DFT results

ωB97X-D3(BJ) gives gaseous Hf(NCO)4 (name: tetrakis(isocyanato)hafnium) a net atomic charge of hafnium in the Hirshfeld scheme of 0.98 e and a Hirshfeld charge on each isocyanato ligand of -0.24 e.

PBEsol (partly with r2SCAN force constants) + T-matrix and Boltzmann transport gives arsenic on the silicon site (As(Si)) in beta-silicon nitride (direction-averaged, q = +1, n_def = 1e20 cm⁻³, carrier-phonon scattering not included) (remark: the same calculation in r2SCAN missed its lab check on dopants that give free carriers; the defect's scattering is probably a little low; this method makes the pure crystal's conductivity far too high) a κ_lat at 300 K with the defect modeled as a pure force-constant perturbation of 150 W m-1 K-1.

ωB97X-D3(BJ) predicts that gaseous AlMe2(vinyl) (name: dimethyl(vinyl)aluminium) has a zero-point energy correction of 3.082 eV.

RPBE gives a single Ir adatom on Ir(111) at −1.5% biaxial strain (remark: the same calculation in r2SCAN+rVV10 missed its lab check on metal adatoms) a ΔE_ads from the free atom (negative = exothermic) of -4.601 eV.